amorphous InGaZnO4, Ga atom (bonded to 4 O; 2.71 Å from the defect) at interstitial H (charge -1; as H on metal; nearest metals In at 1.8 Å, In at 2.0 Å, Ga at 2.7 Å, Zn at 2.7 Å and Zn at 3.0 Å) by LAK on r²SCAN geometries (remark: such values missed their lab check; a learned potential made the glass; usually not the lowest form at this charge; includes a lasting rearrangement of the glass; the sign means little, as η is near 1) -> C_Q(⁷¹Ga) 14.5 MHz